DFT results

1. monoclinic O2Zr (P21/c), Ca_Zr–Ta_Zr center, charge 0, spin 1/2, about C1 symmetry, nucleus: Zr with 7 O at 2.04 to 2.27 Å, 2.13 Å from the atom with the most spin: HSE06 (remark: this charge is never the stable one; the isotropic part is numerically unsure by about 3 MHz; the isotropic part lacks core polarization) smallest-magnitude principal value of the ⁹¹Zr hyperfine tensor 11.0 MHz, ⁹¹Zr principal hyperfine coupling constant of intermediate magnitude 11.6 MHz, largest-magnitude principal value of the ⁹¹Zr hyperfine tensor 13.1 MHz